Simulation summary

Q: What does PBEsol give for a (001) slab of orthorhombic HfCrP (hafnium chromium phosphide) (Pnma) (t_film = 3.7 Å) (remark: doubtful)?
A: The net moment is 0.13 μB/atom.

Task: estimate the HSE06 result for tetragonal MnCoAl intermetallic (P4/nmm) (remark: doubtful: the cell isn't fully relaxed).
Answer: net moment 1.72 μB/atom

Task: estimate the HSE06 result for a (001) slab of Hägg carbide (Fe5C2) (t_film = 9.7 Å).
Answer: net moment 1.77 μB/atom

Q: What does DD-RSH-CAM give for rhombohedral Ga2CrAlO6 (gallium chromium aluminum oxide) (R3)?
A: The net moment is 0.30 μB/atom.

Task: estimate the HSE06 result for a thin (010)-oriented layer of FePd5 intermetallic (~11 Å thick, outermost Pd replaced by Pt).
Answer: net moment 0.89 μB/atom

Q: What does r2SCAN+rVV10 give for triclinic VSnSe4 (vanadium tin selenide) (P-1)?
A: The net moment is 0.19 μB/atom.

Task: estimate the HSE06 result for orthorhombic CoPt3Ni3 intermetallic (Imm2).
Answer: net moment 0.87 μB/atom

Q: What does HISS give for a thin (11-20)-oriented layer of BaMoF6 (barium molybdenum fluoride) (approximately 11 Å thick, indexed in the unit cell of the ordered structure)?
A: The net moment is 0.25 μB/atom.